DFT results

crystal, case, theory, remark, result
bare Ru(0001), "H2O adsorbed on a full inhibitor layer of benzaldehyde (bound by benzaldehyde → C7H5O* + ½ H2; 2.5 per nm²), 1.57 nm² cell", transition-state theory on r2SCAN+rVV10, this method missed its lab check on layers' densities and losses; includes a rearrangement of the surface, activation energy for molecular desorption from the Arrhenius equation at 250 °C 0.65 eV; log10 of the attempt frequency for molecular desorption in s⁻¹ at 250 °C 17.4; base-10 logarithm of the rate constant for desorption of the intact molecule in s⁻¹ at 150 °C 9.6; base-10 logarithm of the rate constant for desorption of the intact molecule in s⁻¹ at 250 °C 11.1; base-10 logarithm of the rate constant for desorption of the intact molecule in s⁻¹ at 350 °C 12.1; base-10 logarithm of the rate constant for desorption of the intact molecule in s⁻¹ at 450 °C 12.8
"methylated amorphous SiO2 (a model of SiOCH), with 2.8 Si-CH3 and 1.4 OH per nm²", "bis(ethylcyclopentadienyl)ruthenium adsorbed on a full inhibitor layer of 1,3-diisopropylimidazol-2-ylidene (bound by IiPr + H* → C9H17N2*; 0.7 per nm²), 1.45 nm² cell", transition-state theory on rev-vdW-DF2//r2SCAN+rVV10, not checked against measurements; one patch of a glass that a learned potential made; the slab may have a lower form; with estimated vibrations, activation energy for molecular desorption from the Arrhenius equation at 250 °C 0.68 eV; base-10 logarithm of the rate constant for desorption of the intact molecule in s⁻¹ at 150 °C 10.2; base-10 logarithm of the rate constant for desorption of the intact molecule in s⁻¹ at 250 °C 11.7; base-10 logarithm of the rate constant for desorption of the intact molecule in s⁻¹ at 350 °C 12.8
amorphous HfO2 with 6.7 OH per 100 Å² of surface, "1-hexene adsorbed, 1.19 nm² periodic slab model", transition-state theory on r2SCAN+rVV10, not checked against measurements; one patch of a glass that a learned potential made, activation energy for molecular desorption from the Arrhenius equation at 250 °C 0.77 eV; log10 of the attempt frequency for molecular desorption in s⁻¹ at 250 °C 16.9; base-10 logarithm of the rate constant for desorption of the intact molecule in s⁻¹ at 150 °C 7.8; base-10 logarithm of the rate constant for desorption of the intact molecule in s⁻¹ at 250 °C 9.5; base-10 logarithm of the rate constant for desorption of the intact molecule in s⁻¹ at 350 °C 10.7; base-10 logarithm of the rate constant for desorption of the intact molecule in s⁻¹ at 450 °C 11.5
"Mo (110), bare", "Mo(C6H6)2 adsorbed on a full inhibitor layer of bis(dimethylamino)dimethylsilane (bound by SiMe2(NMe2)2 → SiC6H17N2* + ½ H2; 2.0 per nm²), 1.54 nm² periodic slab model", transition-state theory on rev-vdW-DF2//r2SCAN+rVV10, not checked against measurements; a structure isn't fully relaxed; with estimated vibrations, activation energy for molecular desorption from the Arrhenius equation at 250 °C 0.46 eV; base-10 logarithm of the rate constant for desorption of the intact molecule in s⁻¹ at 150 °C 10.9; base-10 logarithm of the rate constant for desorption of the intact molecule in s⁻¹ at 250 °C 12.0; base-10 logarithm of the rate constant for desorption of the intact molecule in s⁻¹ at 350 °C 12.7
amorphous TiO2 with 4.1 OH per 100 Å² of surface, "bis(cyclopentadienyl)dihydridomolybdenum adsorbed, 1.46 nm² periodic slab model", transition-state theory on optB88-vdW//r2SCAN+rVV10, not checked against measurements; one patch of a glass that a learned potential made, activation energy for molecular desorption from the Arrhenius equation at 250 °C 1.39 eV; base-10 logarithm of the rate constant for desorption of the intact molecule in s⁻¹ at 150 °C 0.7; base-10 logarithm of the rate constant for desorption of the intact molecule in s⁻¹ at 250 °C 3.9; base-10 logarithm of the rate constant for desorption of the intact molecule in s⁻¹ at 350 °C 6.0; base-10 logarithm of the rate constant for desorption of the intact molecule in s⁻¹ at 450 °C 7.5
bare Pt(111), "tricarbonyl(trimethylenemethane)ruthenium adsorbed on a full inhibitor layer of acetylacetone (enol) (bound by Hacac → C5H7O2* + ½ H2; 2.4 per nm²), 1.67 nm² cell", transition-state theory on optB88-vdW//r2SCAN+rVV10, not checked against measurements; with estimated vibrations, activation energy for molecular desorption from the Arrhenius equation at 250 °C 0.68 eV; base-10 logarithm of the rate constant for desorption of the intact molecule in s⁻¹ at 150 °C 9.4; base-10 logarithm of the rate constant for desorption of the intact molecule in s⁻¹ at 250 °C 11.0; base-10 logarithm of the rate constant for desorption of the intact molecule in s⁻¹ at 350 °C 12.0
a-Si3N4 with 4.3 NH2/nm² and 4.3 NH/nm², "SiCl4 adsorbed, 1.16 nm² periodic slab model", transition-state theory on HSE06-D3(BJ)//r2SCAN+rVV10, not checked against measurements; includes a surface proton's move; one patch of a glass that a learned potential made; the slab has a lower form, activation energy for molecular desorption from the Arrhenius equation at 250 °C 1.20 eV; base-10 logarithm of the rate constant for desorption of the intact molecule in s⁻¹ at 150 °C 2.6; base-10 logarithm of the rate constant for desorption of the intact molecule in s⁻¹ at 250 °C 5.4; base-10 logarithm of the rate constant for desorption of the intact molecule in s⁻¹ at 350 °C 7.2; base-10 logarithm of the rate constant for desorption of the intact molecule in s⁻¹ at 450 °C 8.5
"W (110), bare", "HfCl4 adsorbed on a full inhibitor layer of 1,2-ethanedithiol (bound by ethanedithiol → C2H4* + 2 S* + H2; 2.0 per nm²), less one molecule per cell,, 1.48 nm² periodic slab model", transition-state theory on r2SCAN+rVV10, not checked against measurements; with estimated vibrations, activation energy for molecular desorption from the Arrhenius equation at 250 °C 2.12 eV; log10 of the attempt frequency for molecular desorption in s⁻¹ at 250 °C 18.3; base-10 logarithm of the rate constant for desorption of the intact molecule in s⁻¹ at 150 °C -7.0; base-10 logarithm of the rate constant for desorption of the intact molecule in s⁻¹ at 250 °C -2.1; base-10 logarithm of the rate constant for desorption of the intact molecule in s⁻¹ at 350 °C 1.1
clean (110)-oriented RuO2 surface, "H2 adsorbed, 1.18 nm² periodic slab model", transition-state theory on rev-vdW-DF2//r2SCAN+rVV10, this method missed its lab check on desorption; its electronic state is in doubt; r2SCAN+rVV10's magnetism here may be an artefact, activation energy for molecular desorption from the Arrhenius equation at 250 °C 0.38 eV; base-10 logarithm of the rate constant for desorption of the intact molecule in s⁻¹ at 150 °C 10.5; base-10 logarithm of the rate constant for desorption of the intact molecule in s⁻¹ at 250 °C 11.4; base-10 logarithm of the rate constant for desorption of the intact molecule in s⁻¹ at 350 °C 11.9; base-10 logarithm of the rate constant for desorption of the intact molecule in s⁻¹ at 450 °C 12.4
clean (100)-oriented TiN surface, "RuO4 adsorbed on a full inhibitor layer of trichloro(propyl)silane (bound by Si(nPr)Cl3 → SiC3H7Cl2* + Cl*; 1.7 per nm²), 1.78 nm² periodic slab model", transition-state theory on rev-vdW-DF2//r2SCAN+rVV10, not checked against measurements; its electronic state is in doubt; with estimated vibrations, activation energy for molecular desorption from the Arrhenius equation at 250 °C 5.06 eV; base-10 logarithm of the rate constant for desorption of the intact molecule in s⁻¹ at 150 °C -42.5; base-10 logarithm of the rate constant for desorption of the intact molecule in s⁻¹ at 250 °C -30.9; base-10 logarithm of the rate constant for desorption of the intact molecule in s⁻¹ at 350 °C -23.1
amorphous Al2O3 with 7.2 OH per nm², "ethanol adsorbed, 1.11 nm² cell", transition-state theory on optB88-vdW//r2SCAN+rVV10, not checked against measurements; one patch of a glass that a learned potential made; the slab has a lower form, activation energy for molecular desorption from the Arrhenius equation at 250 °C 1.05 eV; base-10 logarithm of the rate constant for desorption of the intact molecule in s⁻¹ at 150 °C 4.7; base-10 logarithm of the rate constant for desorption of the intact molecule in s⁻¹ at 250 °C 7.2; base-10 logarithm of the rate constant for desorption of the intact molecule in s⁻¹ at 350 °C 8.8; base-10 logarithm of the rate constant for desorption of the intact molecule in s⁻¹ at 450 °C 9.9
a-MoO3 with 4.1 OH/nm² (Mo native oxide model), "acetic acid adsorbed, 1.46 nm² periodic slab model", transition-state theory on ωB97M-V//r2SCAN+rVV10, not checked against measurements; one patch of a glass that a learned potential made, activation energy for molecular desorption from the Arrhenius equation at 250 °C 0.90 eV; base-10 logarithm of the rate constant for desorption of the intact molecule in s⁻¹ at 150 °C 6.8; base-10 logarithm of the rate constant for desorption of the intact molecule in s⁻¹ at 250 °C 8.9; base-10 logarithm of the rate constant for desorption of the intact molecule in s⁻¹ at 350 °C 10.2; base-10 logarithm of the rate constant for desorption of the intact molecule in s⁻¹ at 450 °C 11.2
hydroxylated monoclinic ZrO2(-111) with 4.5 bridging OH nm⁻², "bis(ethylcyclopentadienyl)ruthenium adsorbed on a full inhibitor layer of acetylacetone (enol) (bound by Hacac + OH* → C5H7O2* + H2O; 3.0 per nm²), less one molecule per cell,, 1.33 nm² periodic slab model", transition-state theory on rev-vdW-DF2//r2SCAN+rVV10, not checked against measurements; the reference layer relaxed to a lower form; with estimated vibrations, activation energy for molecular desorption from the Arrhenius equation at 250 °C 0.63 eV; base-10 logarithm of the rate constant for desorption of the intact molecule in s⁻¹ at 150 °C 10.7; base-10 logarithm of the rate constant for desorption of the intact molecule in s⁻¹ at 250 °C 12.2
"Cu (111), bare", "RuO4 adsorbed on a full inhibitor layer of butanethiol (bound by BuSH → C4H9S* + ½ H2; 6.1 per nm²), less one molecule per cell,, 1.48 nm² periodic slab model", transition-state theory on optB88-vdW//r2SCAN+rVV10, not checked against measurements; its electronic state is in doubt; with estimated vibrations, activation energy for molecular desorption from the Arrhenius equation at 250 °C 2.55 eV; base-10 logarithm of the rate constant for desorption of the intact molecule in s⁻¹ at 150 °C -13.4; base-10 logarithm of the rate constant for desorption of the intact molecule in s⁻¹ at 250 °C -7.6; base-10 logarithm of the rate constant for desorption of the intact molecule in s⁻¹ at 350 °C -3.6